compound & symmetry & system & functional & remark & result \\
\hline
diamond cubic Si & Fd$\bar{3}$m & S substitutional, charge state +2, free-carrier scattering neglected, defect concentration 1 × 10²⁰ cm⁻³ & HSE06 (partly with r2SCAN force constants) + T-matrix and Boltzmann transport & the same calculation in r2SCAN missed its lab check on dopants that give free carriers; from a small supercell, whose images affect the defect strongly & lattice thermal conductivity at 300 K (free paths limited by boundaries to 20 nm) 15.4 W/(m K); lattice thermal conductivity at 300 K (free paths limited by boundaries to 100 nm) 34.4 W/(m K); lattice thermal conductivity at 300 K (free paths limited by boundaries to 1000 nm) 66.7 W/(m K) \\
monoclinic HfO$_2$ & - & pair made of a vacancy on the O sublattice and Zr at the Hf position, 4-coordinate O site, mean O–Hf bond length 2.20 Å, spin-only moments 1 μB (charge -1) and 0 μB (charge -2) & HSE06 & the spin is unsure & transition level above valence band (-1/-2) 5.60 eV; transition level below conduction band (-1/-2) 0.12 eV \\
Hf$_{0.5}$Zr$_{0.5}$O$_2$/SiO$_2$ on a (001)-oriented silicon substrate & - & mean line of the regular Hf atoms inside the amorphous Hf0.5Zr0.5O2 in a stack & HSE06 ΔSCF & one small model of the interface & difference of the Hf 4f binding energy from that of gaseous HfF4 (the solid's counted from the valence band maximum of Si, and the gas's from the vacuum level) -8.46 eV \\
amorphous form of Ga$_2$O$_3$ & - & Ga atom (neighbours O at 1.78, 1.79 and 1.94 Å; nearest metal Ga at 2.70 Å; 1.83 Å from the defect) with the most spin in its sphere at an O vacancy holding one H (charge 0; as H on metal; the missing O was bonded to 3 Ga; nearest metals Ga at 1.1 Å, Ga at 1.8 Å, Ga at 3.0 Å, Ga at 3.5 Å and Ga at 3.7 Å) & HSE06 on r2SCAN geometries & not checked against measurements; a learned potential made the glass; this method's Ga and In couplings were 30 to 70% too small in two measured radicals; the isotropic part lacks core polarization; this form is never the stable one in HSE06 & isotropic ⁶⁹Ga hyperfine coupling 1015 MHz; principal ⁶⁹Ga hyperfine value (smallest in size) 950 MHz; principal ⁶⁹Ga hyperfine value (middle in size) 958 MHz; principal ⁶⁹Ga hyperfine value (largest in size) 1138 MHz \\
low-density amorphous InGaZnO$_4$ (5.53 g/cm³) & - & In atom (neighbours O at 2.14, 2.19, 2.19, 2.23, 2.32 and 2.33 Å; nearest metal Zn at 3.04 Å; 4.88 Å from the defect) at an O vacancy (charge +1; the missing O was bonded to 3 In; nearest metals In at 1.9 Å, In at 2.0 Å, In at 2.6 Å, Ga at 2.9 Å and In at 3.1 Å) & r2SCAN & a learned potential made the glass; this form is never the stable one in HSE06 & net s spin on the atom (in its PAW sphere) 0.003 electrons; net p spin on the atom (in its PAW sphere) 0.001 electrons; net d spin on the atom (in its PAW sphere) 0.001 electrons \\
the reaction Al(N(CH3)2)3* → Al(N(CH3)2)2* + N(CH3)2* on Al-terminated Al3Ta(110) & - & - & harmonic transition-state theory on RPBE//rev-vdW-DF2 & - & log10 of the forward rate constant in s⁻¹ (200 °C) 4.5; log10 of the forward rate constant in s⁻¹ (300 °C) 6.0; log10 of the forward rate constant in s⁻¹ (400 °C) 7.0; log10 of the backward rate constant in s⁻¹ (300 °C, per site at unit coverages) 3.0; log10 of the reaction probability per collision from the gas (300 °C) -4.3 \\
a-InGaO (In:Ga = 1:1) & - & In atom (bonded to 5 O; to 6 O without the defect; 3.96 Å from the defect) at interstitial H (charge -1; as a hydroxyl; nearest metals Ga at 2.5 Å, In at 2.7 Å, Ga at 2.8 Å, In at 3.1 Å and Ga at 3.3 Å) & HSE06 on r2SCAN geometries & such values missed their lab check, which had only other elements; a learned potential made the glass; it may ionize in a larger cell; metals trap two of the electrons, and in HSE06 such forms are almost never as stable as charge +1; includes a lasting rearrangement of the glass & quadrupole coupling C_Q of ¹¹⁵In 246 MHz \\
cyclo[C(CHC)CCHCHCH]_ads → cyclo[C(CHC)CCCHCH]_ads + H_ads at the iridium (111) surface & - & - & harmonic transition-state theory on r2SCAN+rVV10//rev-vdW-DF2 & the same calculation in rev-vdW-DF2 missed its lab check on barriers & log10 of the forward rate constant in s⁻¹ (200 °C) 3.0; log10 of the forward rate constant in s⁻¹ (300 °C) 5.0; log10 of the forward rate constant in s⁻¹ (400 °C) 6.4; log10 of the backward rate constant in s⁻¹ (300 °C, per site at unit coverages) 7.6 \\